Calculated properties

tetragonal Ir₄Be₃Zn (P4/mmm, no. 123) was studied in r2SCAN, where its calculated density equals 15.54 g/cc, its energy relative to competing phases equals 23 meV atom⁻¹, its cohesive energy equals 5.64 eV/atom and its electronic DOS g(EF) equals 0.57 per eV per atom.
rhombohedral Hf₂RhPdSnAs (R3m, no. 160) was studied in r2SCAN, where its calculated density equals 10.64 g/cc, its energy relative to competing phases equals 29 meV atom⁻¹ and its cohesive energy equals 5.63 eV/atom.
K2LiTe (R3m) was studied in r2SCAN+rVV10, where its calculated density equals 2.05 g/cc, its energy relative to competing phases equals 81 meV atom⁻¹, its cohesive energy equals 2.36 eV/atom and its electronic DOS g(EF) equals 0.26 per eV per atom.
Within r2SCAN, cubic U₄Ru₇Ge₆ (Im-3m, no. 229) is found to have a calculated density of 12.00 g/cc, an energy relative to competing phases of -45 meV atom⁻¹, a cohesive energy of 5.83 eV/atom and an electronic DOS g(EF) of 1.12 per eV per atom.
Within r2SCAN+rVV10, PdSbAs (P213) is found to have a calculated density of 8.23 g/cc, an energy relative to competing phases of 10 meV atom⁻¹, a cohesive energy of 3.78 eV/atom and an electronic DOS g(EF) of 0.24 per eV per atom.
Within r2SCAN, tetragonal LaCo₂Al₂ (I4/mmm, no. 139) is found to have a calculated density of 6.06 g/cc, an energy relative to competing phases of 85 meV atom⁻¹ and a cohesive energy of 4.46 eV/atom.
hexagonal La₅Ge₃ (P6₃/mcm, no. 193) was studied in r2SCAN, where its calculated density equals 6.17 g/cc, its energy relative to competing phases equals 39 meV atom⁻¹, its cohesive energy equals 4.72 eV/atom and its electronic DOS g(EF) equals 0.68 per eV per atom.
Within r2SCAN, monoclinic Mg₂V₄O₉ (C2/c, no. 15) is found to have a calculated density of 4.44 g/cc, an energy relative to competing phases of 24 meV atom⁻¹, a cohesive energy of 5.92 eV/atom and an electronic DOS g(EF) of 0.24 per eV per atom.
L12 ZrIr3 (Pm-3m) was studied in r2SCAN, where its calculated density equals 17.93 g/cc, its energy relative to competing phases equals -130 meV atom⁻¹, its cohesive energy equals 7.54 eV/atom and its electronic DOS g(EF) equals 0.63 per eV per atom.
Cs6ZnSb2Te (R-3m) was studied in r2SCAN+rVV10, where its calculated density equals 3.83 g/cc, its energy relative to competing phases equals 8 meV atom⁻¹ and its cohesive energy equals 2.22 eV/atom.
GaAlTe2 (R3m) was studied in r2SCAN+rVV10, where its calculated density equals 4.75 g/cc, its energy relative to competing phases equals 2 meV atom⁻¹ and its cohesive energy equals 3.38 eV/atom.
monoclinic RuPSe (P2₁/c, no. 14) was studied in r2SCAN, where its calculated density equals 7.04 g/cc, its energy relative to competing phases equals -88 meV atom⁻¹ and its cohesive energy equals 4.77 eV/atom. Measurements on it find a density of 7.14 g/cm³ (arsenopyrite type, 298 K, X-ray density).
orthorhombic Ti₂CuAuSi₂ (Immm, no. 71) was studied in r2SCAN, where its calculated density equals 7.67 g/cc, its energy relative to competing phases equals 54 meV atom⁻¹, its cohesive energy equals 4.82 eV/atom and its electronic DOS g(EF) equals 0.35 per eV per atom.
Within r2SCAN+rVV10, monoclinic Hg₃Cd₄O₆(OH)Cl (P2/m, no. 10) is found to have a calculated density of 8.16 g/cc, an energy relative to competing phases of 11 meV atom⁻¹ and a cohesive energy of 2.94 eV/atom.
Within r2SCAN, tetragonal La₂Ta₂O₇Br₂ (P4₂/m, no. 84) is found to have a calculated density of 6.97 g/cc and a cohesive energy of 6.71 eV/atom.
Within r2SCAN+rVV10, trigonal Mg₉Si₂Te₁₂ (P-31m, no. 162) is found to have a calculated density of 4.72 g/cc, an energy relative to competing phases of 75 meV atom⁻¹ and a cohesive energy of 3.18 eV/atom.
Within r2SCAN+rVV10, orthorhombic Sc₂TeSe₂ (Fddd, no. 70) is found to have a calculated density of 4.81 g/cc, an energy relative to competing phases of 16 meV atom⁻¹ and a cohesive energy of 5.05 eV/atom.
tetragonal Ba₃HgTe₃ (P4/nmm, no. 129) was studied in r2SCAN+rVV10, where its calculated density equals 5.85 g/cc, its energy relative to competing phases equals 51 meV atom⁻¹ and its cohesive energy equals 3.89 eV/atom.
orthorhombic Na₁₇CaMg₁₈RhBi₁₇ (Pmm2, no. 25) was studied in r2SCAN+rVV10, where its calculated density equals 4.94 g/cc, its energy relative to competing phases equals 63 meV atom⁻¹ and its cohesive energy equals 2.38 eV/atom.
Within r2SCAN, triclinic Lu₇AgGe₄O₂₀ (P-1, no. 2) is found to have a calculated density of 7.55 g/cc.
Within r2SCAN, WN2 (Pa-3) is found to have a calculated density of 11.40 g/cc, an energy relative to competing phases of 705 meV atom⁻¹, a cohesive energy of 5.61 eV/atom and an electronic DOS g(EF) of 0.32 per eV per atom. Measurements on WN2 (hexagonal) find a density of 7.7 g/cm³.
Within r2SCAN, cubic B₇AsO₁₂ (P2₁3, no. 198) is found to have a calculated density of 1.79 g/cc, an energy relative to competing phases of 35 meV atom⁻¹ and a cohesive energy of 6.36 eV/atom.
Within r2SCAN, rhombohedral KZr₅O₂N₄ (R-3m, no. 166) is found to have a calculated density of 6.32 g/cc, an energy relative to competing phases of 41 meV atom⁻¹, a cohesive energy of 6.71 eV/atom and an electronic DOS g(EF) of 0.29 per eV per atom.
Within r2SCAN, Ta3TcS6 (P63/mcm) (no spin) is found to have a calculated density of 7.69 g/cc, a cohesive energy of 5.72 eV/atom and an electronic DOS g(EF) of 0.544 per eV per atom.